Crystal  Case  Method  Remark  Result
amorphous SiO2 with 4.1 OH per nm²  reaction O-H* + Mo(C6H6)2 → O-Mo(C6H6)(C6H6·H)*, 1.45 nm² cell  optB88-vdW//r2SCAN+rVV10  r2SCAN+rVV10 missed its lab check on barriers; a lower path may exist; a structure isn't fully relaxed; one patch of a glass that a learned potential made; the slab has a lower form  transition-state energy (relative to the separated reactants) -0.42 eV
hydroxylated β-Ga2O3(010) (initially 5.8 terminal and 5.8 bridging OH/nm²) with 2.9 OH/nm² replaced by Cl  reaction OH(surface) + HCl(g) → Cl(surface) + H2O(g), 1.37 nm² surface cell  HSE06//r2SCAN+rVV10  not checked against measurements  mean reaction energy (from zero up to this coverage) -0.58 eV; mean reaction energy (from 0.7 per nm² up to this coverage) -0.57 eV
unsupported (111) nanosheet comprising 8 cationic layers of m-HfO2 (P21/c)  49 Å² surface cell, 4 H2O added to each of the top and bottom faces  r2SCAN+rVV10  not checked against measurements  change from the bulk in the spacing between cation layers 1 and 2 (counted from the surface, mean of both faces) 0.2 %; change from the bulk in the spacing between cation layers 2 and 3 (counted from the surface, mean of both faces) 0.2 %; change from the bulk in the spacing between cation layers 3 and 4 (counted from the surface, mean of both faces) 0.1 %; change from the bulk in the spacing between cation layers 4 and 5 (counted from the surface, mean of both faces) 0.1 %
w-Al0.67Sc0.33N(0001) capacitor (Pt(111) electrodes, shorted, V = 0)  8 cation planes thick, ordered alloy with zigzag chains of the rarer cation, at -2% biaxial strain, fcc Pt strained to fit the film, abrupt single-domain model  r2SCAN+rVV10  the same calculation in HSE06 missed its lab check  electron barrier (interface that the polarization points away from) 2.09 eV; electron barrier (interface that the polarization points toward) 2.50 eV; hole barrier (interface that the polarization points away from) 1.51 eV; hole barrier (interface that the polarization points toward) 1.10 eV
[Ag(NH2OH)2(H2O)]⁺(aq)  T-shaped, singlet, ligand bound by 2 amine N, protonated at O on N ×2; ligand, in any protonation state: hydroxylamine  ωB97M-V/SMD//B3LYP-D4 with no outer waters  -  intrinsic atomic orbital charge on Ag 0.68 e; mean intrinsic atomic orbital charge per NH2OH ligand 0.10 e; intrinsic atomic orbital charge on the water ligand 0.13 e; intrinsic atomic orbital charge on the most positive H 0.429 e
low-density amorphous InGaZnO4 (4.75 g/cm³)  O atom (neighbours Ga at 1.84 Å (which has 5 O), Ga at 1.87 Å (5 O), In at 2.09 Å (4 O)), quenched sample no. 7, free of defects  r2SCAN ΔSCF  not checked against measurements; a learned potential made the glass  core-level O 1s binding-energy shift (relative to its element's mean in the defect-free film) 0.18 eV
amorphous mixed oxide of indium, gallium and zinc in the atomic proportions 10:1:1  O atom (bonded to 4 In at 2.09 to 2.38 Å), quenched sample no. 4, free of defects  r²SCAN  such values missed their lab check; a learned potential made the glass  quadrupole coupling C_Q of ¹⁷O -1.39 MHz; field-gradient asymmetry η 0.75
substitutional Cl on Si sites at the MoSi2(110)/TaN(0001) interface (tetragonal MoSi2, Ta-terminated WC-type TaN)  solute coverage 1 atom per 0.71 nm², 4:9 coincidence cell, 0.1° rotation, TaN strained 2.8% and 2.5%  RPBE  the same calculation in r2SCAN missed its lab check; an idealized interface, with no sites tried inside the TaN; the conductor would break within itself first  Rice-Wang change in the work of separation per solute atom (negative if embrittling) (solute on the TaN fracture surface) -4.93 eV